ωB97M-V//r2SCAN+rVV10 predicts that RuO4 adsorbed on amorphous SiO<sub>2</sub> with 4.1×10¹⁴ OH/cm² (in-plane cell area 1.45 nm²) (remark: not checked against measurements; one patch of a glass that a learned potential made; the slab has a lower form) has an energy of molecular adsorption, with negative values meaning bound of -0.62 eV.
r2SCAN+rVV10 gives MoO2Cl2 adsorbed on a full inhibitor layer of butanoic acid (bound by nPrCOOH → C4H7O* + O* + ½ H2; 3.9 per nm²), less one molecule per cell, on bare Mo(110) (1.54 nm² cell) (remark: not checked against measurements) an energy of molecular adsorption, with negative values meaning bound of -2.78 eV.
optB88-vdW//r2SCAN+rVV10 gives acetic acid adsorbed on clean (0001) surface of ruthenium (in-plane cell area 1.01 nm²) (remark: not checked against measurements) an energy of molecular adsorption, with negative values meaning bound of -0.95 eV.
r2SCAN+rVV10 predicts that tetrakis(dimethylamido)hafnium adsorbed on a full inhibitor layer of acetic acid (bound by AcOH + OH* → C2H3O2* + H2O; 5.7 per nm²), less one molecule per cell, on model of the native oxide film on cobalt, wurtzite CoO(0001) with bridging OH at a surface density of 5.7 nm⁻² (in-plane cell area 1.40 nm²) (remark: not checked against measurements) has an energy of molecular adsorption, with negative values meaning bound of -0.83 eV.
rev-vdW-DF2//r2SCAN+rVV10 predicts that tetrakis(dimethylamido)hafnium adsorbed on a full inhibitor layer of bis(dimethylamino)dimethylsilane (bound by SiMe2(NMe2)2 + 2 H* → SiC4H13N* + C2H7N; 2.0 per nm²), less one molecule per cell, on amorphous WO3 with 4.1 OH per nm² (a model of tungsten's native oxide) (1.46 nm² cell) (remark: not checked against measurements; one patch of a glass that a learned potential made) has an energy of molecular adsorption, with negative values meaning bound of -0.82 eV.
rev-vdW-DF2//r2SCAN+rVV10 predicts that tetrakis(dimethylamido)hafnium adsorbed on a full inhibitor layer of hexanethiol (bound by HexSH → C6H13S* + ½ H2; 6.1 per nm²) on bare Cu(111) (1.48 nm² cell) (remark: not checked against measurements) has an energy of molecular adsorption, with negative values meaning bound of -0.39 eV.
rev-vdW-DF2//r2SCAN+rVV10 gives trimethylaluminium adsorbed on amorphous Al2O3 with 7.2 OH per nm² (1.11 nm² cell) (remark: not checked against measurements; includes a surface proton's move; one patch of a glass that a learned potential made; the slab has a lower form) an energy of molecular adsorption, with negative values meaning bound of -1.61 eV.
optB88-vdW//r2SCAN+rVV10 predicts that MoF6 adsorbed on a full inhibitor layer of pyridine (bound by pyridine → C5H4N* + ½ H2; 4.5 per nm²) on bare TiN(100) (1.78 nm² cell) (remark: not checked against measurements; its electronic state is in doubt; the adsorbed precursor is ionized, so this holds only at about one per cell) has an energy of molecular adsorption, with negative values meaning bound of -2.17 eV.
r2SCAN+rVV10 predicts that (cyclopentadienyl)tris(dimethylamido)hafnium adsorbed on a full inhibitor layer of 1-hexyne (bound by BuCCH → C6H9* + ½ H2; 5.4 per nm²), less one molecule per cell, on clean (110) surface of tungsten (in-plane cell area 1.48 nm²) (remark: not checked against measurements) has an energy of molecular adsorption, with negative values meaning bound of -0.66 eV.
rev-vdW-DF2//r2SCAN+rVV10 gives tetrakis(dimethylamido)hafnium adsorbed on a full inhibitor layer of acetic acid (bound by AcOH + OH* → C2H3O2* + H2O; 3.9 per nm²) on amorphous Ta<sub>2</sub>O<sub>5</sub> with 4.7×10¹⁴ OH/cm² (in-plane cell area 1.27 nm²) (remark: not checked against measurements; one patch of a glass that a learned potential made; the slab has a lower form) an energy of molecular adsorption, with negative values meaning bound of -0.92 eV.
optB88-vdW//r2SCAN+rVV10 gives SiH2I2 adsorbed on dimerized Si(100)-(2×1) surface saturated with one H atom per dimer atom (in-plane cell area 1.18 nm²) (remark: not checked against measurements) an energy of molecular adsorption, with negative values meaning bound of -0.51 eV.
optB88-vdW//r2SCAN+rVV10 gives (dimethylamino)trimethylsilane adsorbed on chlorinated monoclinic HfO2(-111), with 2.3 terminal Cl and 6.9 bridging Cl per nm² (1.31 nm² cell) (remark: not checked against measurements; includes the strain of a crowded layer) an energy of molecular adsorption, with negative values meaning bound of -0.66 eV.
optB88-vdW//r2SCAN+rVV10 gives tricarbonyl(trimethylenemethane)ruthenium adsorbed on a full inhibitor layer of 3-hexyne (bound by hexyne + H* → C6H11*; 2.8 per nm²), less one molecule per cell, on Cu<sub>2</sub>O(100) with bridging OH at an areal density of 5.6/nm², standing in for copper's native oxide (in-plane cell area 1.43 nm²) (remark: not checked against measurements) an energy of molecular adsorption, with negative values meaning bound of -1.01 eV.
rev-vdW-DF2//r2SCAN+rVV10 gives Mo(CO)6 adsorbed on (0001)-oriented 4H-SiC whose topmost Si atoms each carry one chemisorbed H (in-plane cell area 0.98 nm²) (remark: not checked against measurements; on the hexagonally stacked one of this polytype's two terraces) an energy of molecular adsorption, with negative values meaning bound of -0.26 eV.
r2SCAN+rVV10 predicts that PH3 adsorbed on H-covered Si<sub>0.5</sub>Ge<sub>0.5</sub>(100)-(2×1) in which both atoms of every dimer carry one H each (in-plane cell area 1.22 nm²) (remark: not checked against measurements; one random arrangement of the alloy) has an energy of molecular adsorption, with negative values meaning bound of -0.23 eV.
HSE06-D3(BJ)//r2SCAN+rVV10 gives H2 adsorbed on amorphous Si3N4 with 4.3 NH2 and 4.3 NH per nm², carrying the product of N-H* + MoOF4 → N-MoOF3* + HF (1.16 nm² cell) (remark: not checked against measurements; one patch of a glass that a learned potential made; the slab has a lower form) an energy of molecular adsorption, with negative values meaning bound of -0.11 eV.